Simulation summary

| Formula | Theory | Remark | Result |
|---|---|---|---|
| V2AlC/H-terminated diamond (111) | r²SCAN with HSE06 band edges | this method failed its lab check | E_c − E_F at the interface 4.43 eV; E_F − E_v at the interface 0.87 eV |
| Pt(001) on ZrO2(101) (tetragonal zirconia structure) | r²SCAN+rVV10 with HSE06 band edges | - | E_c − E_F at the interface 2.41 eV |
| Nb (100) (Im-3m)/GeSe (100) (Pnma) | r²SCAN+rVV10 with HSE06 band edges | this method failed a lab check: a barrier's change between two metals on one substrate | E_c − E_F at the interface 0.08 eV; E_F − E_v at the interface 1.25 eV |
| Pm-3m NiAl(110) on C2/m Sb2AsS2(20-1) | r²SCAN+rVV10 with HSE06 band edges | this method failed a lab check: a barrier's change between two metals on one substrate | E_c − E_F at the interface 0.52 eV; E_F − E_v at the interface 0.09 eV |
| Ti6Ge5 (010) (Ibam)/Ca2Sn (001) (Pnma) | r²SCAN+rVV10 with HSE06 band edges | this method failed a lab check: a barrier's change between two metals on one substrate | E_c − E_F at the interface 0.39 eV; E_F − E_v at the interface -0.01 eV |
| Gd/AlGaAs2 (110) | r²SCAN with HSE06 band edges | this method failed a lab check: a barrier's change between two contacts on one III–V crystal; this method failed a lab check: a barrier's change between two nitrides or other such compounds on Si or Ge; 4f levels left out | E_c − E_F at the interface 0.76 eV; E_F − E_v at the interface 0.98 eV |
| V6Si5 (110) (Ibam)/BiTaO4 (010) (Pnna) | r²SCAN+rVV10 with HSE06 band edges | this method failed a lab check: a barrier's change between two metals on one substrate | E_c − E_F at the interface 1.60 eV; E_F − E_v at the interface 2.61 eV |
| NbPtSi on β-Ga2O3(100) | r²SCAN with HSE06 band edges | this method failed its lab check | E_c − E_F at the interface 0.45 eV; E_F − E_v at the interface 3.74 eV |
| YAs on AlP(001) | r²SCAN with HSE06 band edges | this method failed a lab check: a barrier's change between two contacts on one III–V crystal; this method failed a lab check: a barrier's change between two nitrides or other such compounds on Si or Ge | E_c − E_F at the interface 0.33 eV; E_F − E_v at the interface 1.93 eV |
| RuAl (110)–HfO2 (210) (polar orthorhombic hafnia structure) interface | r²SCAN+rVV10 with HSE06 band edges | - | E_c − E_F at the interface 2.65 eV |
| Sb2Te (0001) (P-3m1)/CdCN2 (01-12) (R-3m) | r²SCAN+rVV10 with HSE06 band edges | this method failed a lab check: a barrier's change between two metals on one substrate | E_c − E_F at the interface 2.55 eV; E_F − E_v at the interface 1.05 eV |
| CoSi on CdTe(001) | r²SCAN with HSE06 band edges | this method failed a lab check: a barrier's change between two contacts on one III–V crystal; this method failed a lab check: a barrier's change between two nitrides or other such compounds on Si or Ge | E_c − E_F at the interface 0.38 eV; E_F − E_v at the interface 0.86 eV |